| formula | symmetry | system | functional | remark | result |
|---|---|---|---|---|---|
| amorphous InGaZnO4 film surface with an areal OH density of 6.9/nm² | - | reaction O-H* + Hf(NMe2)4 → O-Hf(NMe2)3* + HNMe2 (Hf(NMe2)4 = tetrakis(dimethylamido)hafnium) at a full inhibitor layer of (dimethylamino)trimethylsilane (bound by SiMe3(NMe2) + H* → SiC3H9* + C2H7N; 3.4 per nm²), less one molecule per cell,, slab cell with a surface area of 1.16 nm² | r²SCAN+rVV10 | not checked against measurements; one patch of a glass that a learned potential made; the slab has a lower form | transition-state level, with the zero of energy at the separated reactants 0.18 eV; barrier height measured from the adsorbed state 0.98 eV; shift of the transition-state energy by the inhibitor, inhibited less uninhibited surface, each at its best site 2.16 eV; energy of the adsorbed products relative to the separated reactants -0.54 eV; overall reaction energy, separated reactants to separated products -0.52 eV |
| amorphous Al2O3 film surface with an areal OH density of 7.2/nm² | - | reaction [C8H17S]* + MoCl5 → Cl* + [C8H17S]MoCl4 at a full inhibitor layer of 1-octanethiol (bound by OctSH + OH* → C8H17S* + H2O; 4.5 per nm²), less one molecule per cell,, lateral cell area 1.11 nm², under 10 Pa of gas | transition-state theory on rev-vdW-DF2//r²SCAN+rVV10 | not checked against measurements; from a constrained structure, not a true saddle; in the adsorbed product the ligand only bridges to the surface; one patch of a glass that a learned potential made; the slab has a lower form; the true top may be higher; with estimated vibrations | log10(k_rev/s⁻¹) at 400 °C 7.0 |
| gaseous Y(SMe)3 | - | name: tris(methanethiolato)yttrium | ωB97M-V//ωB97X-D3(BJ) | - | change in cation energy upon geometry optimization from the neutral structure -0.86 eV; energy change on structural relaxation of the anion after vertical electron attachment -0.13 eV |
| gas-phase ion-pair formation e⁻ + Ga(iPr)2 → Ga(iPr)⁺ + iPr⁻ + e⁻ | - | - | ωB97M-V//ωB97X-D3(BJ) | not checked against measurements | thermochemical threshold at 0 K 8.36 eV |
| gaseous Mo(NMe2)3⁻ | - | triplet, anion of: tris(dimethylamido)molybdenum | B2GP-PLYP-D3(BJ)//ωB97X-D3(BJ) | spin-contaminated; an electronic state is unsure | electronic spin-state splitting E_quintet − E_triplet 0.28 eV |
| ZnSe (zinc selenide) | F-43m, no. 216 | (111) coherent twin boundary, rotation twin, 3% tensile strain normal to the plane, including the work done against that constant stress | HSE06 on r²SCAN geometries | not checked against measurements | planar fault energy 4.2 mJ/m² |
| single niobium adatom on suspended monolayer InSe without defects | - | - | r²SCAN+rVV10 | this method missed its lab check; the highest hop lies on one face, not in the crossing | energy at the penetration transition state, referenced to the free atom -2.39 eV; transition-state energy for passing through the sheet, relative to bulk Nb 4.37 eV |
| Si (silicon) | - | Sc_i, total spin moment of 1 μB in the +2 charge state and 2 μB in the +1 charge state | r2SCAN meta-GGA | the spin is unsure; such values missed their lab check | relaxation energy in charge state +2, from the equilibrium geometry of charge state +1 0.05 eV; Huang–Rhys factor in charge state +2, starting from the geometry of charge state +1 2.0; effective phonon energy at charge +2, +2/+1 configuration coordinate 26 meV; relaxation energy in charge state +1, from the equilibrium geometry of charge state +2 0.05 eV; Huang–Rhys factor in charge state +1, starting from the geometry of charge state +2 1.9; effective phonon energy at charge +1, +2/+1 configuration coordinate 26 meV |
| bare WC(0001), ending in W | - | reaction HfCl4 → HfCl3* + Cl*, slab cell with a surface area of 0.88 nm² | optB88-vdW//r²SCAN+rVV10 | not checked against measurements | energy of the adsorbed products relative to the separated reactants -2.45 eV |
| a-InGaZnO (In:Ga:Zn = 1:4:1) | - | O atom (neighbours Zn at 1.89 Å (which has 4 O), Ga at 2.03 Å (5 O), Ga at 2.29 Å (5 O); H at 0.995 Å; 1.0 Å from the defect) at interstitial H (charge 0; as a hydroxyl; nearest metals Ga at 2.1 Å, Ga at 2.4 Å, Zn at 2.4 Å, Ga at 2.6 Å and Ga at 3.3 Å) | LAK on r²SCAN geometries | not checked against measurements; a learned potential made the glass; it may ionize in a larger cell; this form is never the stable one in HSE06 | ¹⁷O Fermi contact term -79.0 MHz; ¹⁷O hyperfine coupling Axx (smallest-magnitude principal value) -66.0 MHz; ¹⁷O HFC tensor principal value of intermediate magnitude -66.0 MHz; principal ¹⁷O HFCC (largest in magnitude) -104 MHz |
| polar orthorhombic (Pca21) ZrO2 with Ba on 6.25% of the cation sites and compensating vacancies on 3.12% of the O sites | - | (111)-oriented film at +2% biaxial strain, single Zr30Ba2O62 special quasirandom structure | r2SCAN meta-GGA | not checked against measurements; the polar phase is strongly distorted | average clamped static dielectric constant 32.6; κ along the surface normal of the film (static, fixed strain) 33.1; ε∞ (mean) 4.91; low-frequency dielectric constant along [100], the long axis, at constant strain 23.6; ε22(0), electronic plus ionic, at fixed strain 32.1; clamped static relative permittivity along the polar axis c 42.1 |
| melt-quenched TaN interlayer about 20 Å thick between bcc Mo(110) electrodes | - | best of 3 small samples by total energy, bottom/middle/top order, close-packed rows ∥ close-packed rows | PBEsol + Landauer transport | the same calculation in r2SCAN missed its lab check on sharp joins of pure metals; a learned potential made the glass | area-normalized resistance 7.84 fΩ m²; mean electron reflectance 90.4 %; conductance per area from the Landauer formula 0.1153 ×10¹⁵ S/m² |
| reactant-side complex (gas-phase oxidative addition, MoCl4 + N2H4 → Mo(NH2)2Cl4) | - | triplet spin state | PBE0-D3(BJ)//ωB97X-D3(BJ) | not checked against measurements | H(298 K) − ΣH(free reactants, 298 K) -116.5 kJ mol⁻¹ |
| a free-standing (010) film of 6 cation layers cut from monoclinic (P21/c) Hf0.5Zr0.5O2 | - | Hf and Zr in alternate planes, with 1 × (3 O replaced by 2 N) on each face per 27 Å² cell | one-shot HSE06 on r²SCAN+rVV10 orbitals and geometries | not checked against measurements | surface energy σ (mean of both faces, relative to the crystal and free NH3 and H2O at 0 K) 4.70 J/m2; E_rel w.r.t. bulk monoclinic P21/c, NH3(g) and H2O(g) at 0 K 1299.0 meV per cation; substitution energy relative to the bare film per 3 O replaced with 2 N, with NH3 as reactant and H2O as product (negative if favourable) 5.547 eV; change in ionization potential relative to the bare film (from the bulk VBM, averaged over both surfaces) -1.00 eV |
| Ge-site-doped SiGe (F-43m) with 2.2×10²⁰ Bi atoms per cm³ (0.926% of that sublattice) | - | ordered alloy, periodic dopants in charge state q = 0, undoped lattice parameters from r2SCAN, w/o SOC | r2SCAN meta-GGA | the same calculation in HSE06 missed its lab check | calculated dopant-induced band-gap change ΔEg between host-derived band edges -0.020 eV |
| 3C-SiC | F-43m | Gd on C's site | r²SCAN with HSE06 band edges | an unsure finite-size correction; this method missed its lab check; 4f levels left out | (3+/4+) level relative to the valence band maximum 0.35 eV; (3+/4+) level's depth below the conduction band minimum 1.88 eV; (2+/3+) level relative to the valence band maximum 1.11 eV; (2+/3+) level's depth below the conduction band minimum 1.12 eV |
| low-density amorphous SiO2 | - | one H2O molecule, saddle-point configuration at one amorphous cell's bottleneck, nearest atom 3.04 Å from the bottleneck center in the gas-free matrix, minimum penetrant–matrix distance H–O 2.51 Å | r²SCAN+rVV10 | the glass is a bond-switching model; one of the path's saddles is unconfirmed, so the barrier may be too low; a lower path may be missing | ω_harm of the guest (7th highest mode, fixed host) 80 cm-1 |
| reaction Nb(N(CH3)2)* + H* → Nb* + HN(CH3)2* on Si-terminated NbSi2(10-12) | - | - | optB88-vdW//rev-vdW-DF2 | the same calculation in rev-vdW-DF2 missed its lab check | ΔE‡ from the separately adsorbed reactants 1.80 eV |
| ZrAu4 | Pnma | r2SCAN structure, axes b < a < c | LAK + Boltzmann transport with a constant relaxation time | the same calculation in r2SCAN missed its lab check on Hall coefficients for a constant mean free path | weak-field ordinary Hall coefficient at 295 K with the magnetic field along the a axis -7.57 ×10⁻¹⁰ m³/C; low-field ordinary Hall constant at 295 K for a field applied along the b direction (positive if hole-like) -6.02 ×10⁻¹⁰ m³/C; ordinary Hall resistivity per unit field ρH/B at 295 K for weak B along c (negative for electron-like conduction) -4.59 ×10⁻¹⁰ m³/C; low-field ordinary Hall constant at 295 K, averaged over field directions (positive if hole-like) -6.06 ×10⁻¹⁰ m³/C |
| SiH2Cl adsorbed on Si-terminated Mo3Si(110) | - | - | rev-vdW-DF2 | - | Bader charge on the adsorbate (net) -0.37 e; ΔWF on adsorption, 1.35 nm² per adsorbate 0.34 eV; highest unscaled harmonic adsorbate frequency ω_max 2093 cm-1 |
| beta-silicon nitride | - | Mg_Si–Va_N pair, N site surrounded by 3 Si atoms averaging 1.73 Å away, m_tot(q = 0) = 1 μB, m_tot(q = -1) = 0 μB | HSE06 hybrid DFT | one charge is never the lowest (negative U); from an extrapolated curve; such values missed their lab check | relaxation energy in charge state 0, from the equilibrium geometry of charge state -1 1.34 eV; Huang–Rhys factor in charge state 0, starting from the geometry of charge state -1 36 |
| Os2Al3 | I4/mmm, no. 139 | Os excess of 0.2 at.% | r²SCAN + transition-state theory with r²SCAN vibrations | this method missed its lab check on diffusion in compounds; uses lower magnetic states in which it wasn't relaxed; a lower path may exist | Arrhenius activation energy of the basal-plane mass-transport diffusion coefficient of Os (not the tracer coefficient) at 300 °C 3.04 eV; log10 of the mass-transport (not tracer) diffusion coefficient of Os in cm²/s at 100 °C in the basal plane -45.0; log10 of the mass-transport (not tracer) diffusion coefficient of Os in cm²/s at 300 °C in the basal plane -30.7; log10 of the mass-transport (not tracer) diffusion coefficient of Os in cm²/s at 400 °C in the basal plane -26.7; pre-exponential factor of the net-transport (non-tracer) diffusion coefficient of Os in the basal plane 0.0001 cm²/s; ΔV* for Os diffusion ⊥ c (net transport, not tracer) 0.49 atomic volumes |
| V_O defect in the interface region of a-Al2O3 on a-InGaZn4O7 | - | 6.7 Å into the amorphous InGaZn4O7 from interface 2, total charge 0, reaction: the O vacancy + H2 → 2 H on its cations | r2SCAN meta-GGA | one path at one site in one model; not checked against measurements | barrier for the forward reaction 0.76 eV |
| gaseous AsF2 | - | - | PBE0-D3(BJ) | - | As-F bond distance, center to ligand 1.729 Å; IAO net atomic charge on the central arsenic atom 1.02 e; net Bader charge on the As center 1.37 e |
| gas-phase reaction SiH2(NEt2)2 + NH3 → SiH(NH2)(NEt2)2 + H2 | - | - | ωB97M(2)//PBE0-D3(BJ) | not checked against measurements; the barrier from the reactants' complex may be much higher | one-step activation enthalpy at 298 K relative to the separated reactants 141.9 kJ mol⁻¹ |
| bixbyite In2O3 | Ia-3 | Ga on In's site, S6-symmetric In site, charge +2, no free-carrier scattering, 1e20 defects/cm³ | r²SCAN + T-matrix and Boltzmann transport | this method missed its lab check on dopants that give free carriers; the defect's scattering is probably a little low; rough, as an atom is too loosely held to be harmonic | mode-averaged phonon-defect scattering rate at 0.5 THz with only the interatomic force constants (IFCs) perturbed 0.21 ns⁻¹; mode-averaged phonon-defect scattering rate at 1 THz with only the interatomic force constants (IFCs) perturbed 4.0 ns⁻¹; mode-averaged phonon-defect scattering rate at 1.5 THz with only the interatomic force constants (IFCs) perturbed 32 ns⁻¹; mode-averaged phonon-defect scattering rate at 2 THz with only the interatomic force constants (IFCs) perturbed 100 ns⁻¹; mode-averaged phonon-defect scattering rate at 3 THz with only the interatomic force constants (IFCs) perturbed 140 ns⁻¹; mode-averaged phonon-defect scattering rate at 4 THz with only the interatomic force constants (IFCs) perturbed 110 ns⁻¹ |
| substitutional F on the O site in amorphous Ga-Zn-O (Ga:Zn = 1:2) | - | O site, originally CN = 3 with r(O–Ga) = 1.86, 1.87 Å and r(O–Zn) = 2.00 Å, EC − EF = 0, w.r.t. ½F2 and ½O2 | HSE06 (relaxed in HSE06) | a learned potential made the glass; not checked against measurements; one site in one model; includes a lasting rearrangement of the glass | energy of formation for charge state -1 0.55 eV |
| the reaction NHN* → NH* + N* on Mo(321) | - | - | rev-vdW-DF2 | this method missed its lab check | barrier height from the adsorbed reactant to the transition state 0.08 eV |
| the aqueous cleavage of the Si-N bond of SiF3-NHSi(OH)3 (a cluster model of silicon nitride) by HF2⁻ | - | 3 further explicit waters, etchant at 1 mol/L, associative path | LC-ωPBE-D3(BJ)/SMD//B3LYP-D4 | this method missed its lab check | G(reactant complex) − G(separated reactants) at 25 °C 13.2 kJ mol⁻¹; free-energy difference at 25 °C (first intermediate, an adduct, minus separated reactants) -17.5 kJ mol⁻¹; relative Gibbs energy of TS2 (hydrogen transfer, 25 °C, separated reactants as zero) 3.7 kJ mol⁻¹; Gibbs free energy of the second intermediate (adduct) relative to the separated reactants at 25 °C -19.0 kJ mol⁻¹; TS3 free energy referenced to the free reactants (Si-O bond making, 25 °C) -9.3 kJ mol⁻¹; Gibbs energy of the third reaction intermediate (adduct) minus the summed Gibbs energies of the individual reactants at 25 °C -58.8 kJ mol⁻¹ |
| surface reaction Al(N(CH3)2)(CH3)2(ads) → Al(CH3)2(ads) + N(CH3)2(ads) on the Al termination of Al3Ti(110) | - | - | optB88-vdW//rev-vdW-DF2 | this method puts whole depositions too far uphill | ΔE of reaction with adsorbates at infinite separation 0.07 eV |
| CH3C(O)CHCHC(CC)CC/Ru(10-11) adsorption system | - | - | rev-vdW-DF2 | - | minimum bond length from adsorbed-species carbon to surface ruthenium 2.06 Å; minimum bond length from adsorbed-species oxygen to surface ruthenium 2.13 Å; maximum C–C bond distance in the adsorbate 1.51 Å; intra-adsorbate C–O bond length 1.38 Å |
| gaseous TiCl2(OEt)⁻ | - | triplet, anion of: dichloro(ethoxo)titanium | PBE0-D3(BJ)//ωB97X-D3(BJ) | the singlet is spin-contaminated, so the true gap may differ much | singlet–triplet electronic energy gap (ES − ET) 0.25 eV |